{"compound": "β-gallium(III) oxide", "system": "point defect Y_Ga, Ga(oct) site, charge state 0, [defect] = 1 × 10²⁰ cm⁻³, axes labelled so that b < c < a", "method": "r2SCAN + T-matrix and Boltzmann transport", "remark": "this method missed its lab check", "κ_L along a at 300 K [W m⁻¹ K⁻¹]": 11.8, "lattice thermal conductivity along the b axis at 300 K [W m⁻¹ K⁻¹]": 19.1, "κ_lat normal to the ab plane at 300 K [W m⁻¹ K⁻¹]": 14.8}
{"compound": "α-aluminum oxide", "system": "point defect Ir_Al, charge state 0, orientational average", "method": "PBEsol (partly with r2SCAN force constants) + T-matrix and Boltzmann transport", "remark": "the same calculation in r2SCAN missed its lab check", "lattice thermal conductivity κ_L (300 K, 1e17 defects/cm³) [W m⁻¹ K⁻¹]": 36.4, "lattice thermal conductivity κ_L (300 K, 1e18 defects/cm³) [W m⁻¹ K⁻¹]": 36.1, "300 K lattice thermal conductivity at a defect density of 1E19 cm-3 [W m⁻¹ K⁻¹]": 33.7, "k_ph (300 K, defect conc. 1e20 cm⁻³) [W m⁻¹ K⁻¹]": 24.0, "lattice thermal conductivity at 300 K for a defect concentration of 1 × 10²¹ cm⁻³ [W m⁻¹ K⁻¹]": 10.4}
{"compound": "indium gallium zinc oxide (ZnInGaO4)", "space_group": "R3m", "system": "point defect Sb_Ga, ordered structure, charge state +2, phonon-carrier scattering neglected, directionally averaged", "method": "HSE06 (partly with r2SCAN force constants) + T-matrix and Boltzmann transport", "remark": "the same calculation in r2SCAN missed its lab check on dopants that give free carriers; the defect's scattering is probably a little low; the real, disordered material conducts heat much less well", "lattice thermal conductivity κ_L (300 K, 1e17 defects/cm³) [W m⁻¹ K⁻¹]": 25.4, "lattice thermal conductivity κ_L (300 K, 1e18 defects/cm³) [W m⁻¹ K⁻¹]": 25.4, "300 K lattice thermal conductivity at a defect density of 1E19 cm-3 [W m⁻¹ K⁻¹]": 25.0, "k_ph (300 K, defect conc. 1e20 cm⁻³) [W m⁻¹ K⁻¹]": 22.5, "lattice thermal conductivity at 300 K for a defect concentration of 1 × 10²¹ cm⁻³ [W m⁻¹ K⁻¹]": 14.6}
{"compound": "4H-silicon carbide", "system": "point defect Na_Si, 4H structure, k site of the Si sublattice, charge state 0, 2S = 3, directional average", "method": "HSE06 (partly with r2SCAN force constants) + T-matrix and Boltzmann transport", "remark": "the same calculation in r2SCAN missed its lab check; leaves out scattering by the defect's spin or reorientation; the change in the bonds probably reaches beyond the atoms calculated; rough, as it's largely extrapolated to long waves; from a small supercell, whose images affect the defect strongly", "lattice thermal conductivity at 300 K for a defect concentration of 1 × 10²¹ cm⁻³ [W m⁻¹ K⁻¹]": 66.9}
{"compound": "zinc-blende aluminum phosphide", "space_group": "F-43m", "system": "point defect Ti_Al, q = +1, without phonon-carrier scattering", "method": "r2SCAN + T-matrix and Boltzmann transport", "remark": "this method missed its lab check on dopants that give free carriers; the defect's scattering is probably a little low", "lattice thermal conductivity κ_L (300 K, 1e17 defects/cm³) [W m⁻¹ K⁻¹]": 106, "lattice thermal conductivity κ_L (300 K, 1e18 defects/cm³) [W m⁻¹ K⁻¹]": 105, "300 K lattice thermal conductivity at a defect density of 1E19 cm-3 [W m⁻¹ K⁻¹]": 95.5, "k_ph (300 K, defect conc. 1e20 cm⁻³) [W m⁻¹ K⁻¹]": 59.7, "lattice thermal conductivity at 300 K for a defect concentration of 1 × 10²¹ cm⁻³ [W m⁻¹ K⁻¹]": 23.2}
{"compound": "cubic boron arsenide", "system": "point defect H_As, charge state -1, 1 unpaired electron, off-center H, free-carrier scattering neglected", "method": "HSE06 (partly with r2SCAN force constants) + T-matrix and Boltzmann transport", "remark": "the same calculation in r2SCAN missed its lab check on dopants that give free carriers; leaves out scattering by the defect's spin or reorientation; rough, as it's largely extrapolated to long waves", "lattice thermal conductivity at 300 K for a defect concentration of 1 × 10²¹ cm⁻³ [W m⁻¹ K⁻¹]": 35.0}
{"compound": "monoclinic hafnia", "space_group": "P2_1/c", "system": "point defect Sn_Hf, q = -2, defect density 1×10²⁰ cm⁻³, without phonon-carrier scattering, orientational average", "method": "HSE06 (partly with r2SCAN force constants) + T-matrix and Boltzmann transport", "remark": "the same calculation in r2SCAN missed its lab check on dopants that give free carriers; the host's anharmonic force constants fit less well than usual", "κ_L (300 K, defect mass perturbation only) [W m⁻¹ K⁻¹]": 12.8}
{"compound": "indium arsenide (InAs)", "system": "point defect Ga_In, uncharged", "method": "HSE06 (partly with r2SCAN force constants) + T-matrix and Boltzmann transport", "remark": "the same calculation in r2SCAN missed its lab check", "lattice thermal conductivity κ_L (300 K, 1e17 defects/cm³) [W m⁻¹ K⁻¹]": 27.3, "lattice thermal conductivity κ_L (300 K, 1e18 defects/cm³) [W m⁻¹ K⁻¹]": 27.2, "300 K lattice thermal conductivity at a defect density of 1E19 cm-3 [W m⁻¹ K⁻¹]": 26.6, "k_ph (300 K, defect conc. 1e20 cm⁻³) [W m⁻¹ K⁻¹]": 22.8, "lattice thermal conductivity at 300 K for a defect concentration of 1 × 10²¹ cm⁻³ [W m⁻¹ K⁻¹]": 13.1}
{"compound": "w-AlN", "system": "bismuth-for-aluminum substitution, charge +2, no free-carrier scattering, 1e20 defects/cm³, averaged over directions", "method": "HSE06 (partly with r2SCAN force constants) + T-matrix and Boltzmann transport", "remark": "the same calculation in r2SCAN missed its lab check on dopants that give free carriers; the defect's scattering is probably a little low; from a small supercell, whose images affect the defect strongly", "phonon thermal conductivity at 300 K with defect-induced force-constant changes but no mass difference [W m⁻¹ K⁻¹]": 225}
{"compound": "zinc-blende GaP", "space_group": "F-43m", "system": "Sn on Ga's site, charge +1, no free-carrier scattering, 1e20 defects/cm³", "method": "PBEsol (partly with r2SCAN force constants) + T-matrix and Boltzmann transport", "remark": "the same calculation in r2SCAN missed its lab check on dopants that give free carriers; the defect's scattering is probably a little low", "κ_ph at 300 K for a 20 nm phonon-boundary scattering length [W m⁻¹ K⁻¹]": 6.98, "κ_ph at 300 K for a 100 nm phonon-boundary scattering length [W m⁻¹ K⁻¹]": 16.0, "κ_ph at 300 K for a 1000 nm phonon-boundary scattering length [W m⁻¹ K⁻¹]": 33.2}
{"compound": "c-boron phosphide", "system": "point defect Hf_B, 1E20 defects/cm3 of charge +1, Hf relaxes away from the ideal site, phonon scattering by carriers not included", "method": "HSE06 (partly with r2SCAN force constants) + T-matrix and Boltzmann transport", "remark": "the same calculation in r2SCAN missed its lab check on dopants that give free carriers; from a small supercell, whose images affect the defect strongly", "κ_L (300 K, defect mass perturbation only) [W m⁻¹ K⁻¹]": 133, "phonon thermal conductivity at 300 K with defect-induced force-constant changes but no mass difference [W m⁻¹ K⁻¹]": 194}
{"compound": "magnesium oxide (MgO)", "system": "Mg vacancy, q = -2, without phonon-carrier scattering", "method": "r2SCAN + T-matrix and Boltzmann transport", "remark": "this method missed its lab check on dopants that give free carriers; the defect's scattering is probably a little low; the change in the bonds probably reaches beyond the atoms calculated; a lower structure may have been missed; this charge state may not be the stable one", "lattice thermal conductivity κ_L (300 K, 1e17 defects/cm³) [W m⁻¹ K⁻¹]": 53.8, "lattice thermal conductivity κ_L (300 K, 1e18 defects/cm³) [W m⁻¹ K⁻¹]": 53.6, "300 K lattice thermal conductivity at a defect density of 1E19 cm-3 [W m⁻¹ K⁻¹]": 52.0, "k_ph (300 K, defect conc. 1e20 cm⁻³) [W m⁻¹ K⁻¹]": 41.9, "lattice thermal conductivity at 300 K for a defect concentration of 1 × 10²¹ cm⁻³ [W m⁻¹ K⁻¹]": 22.0}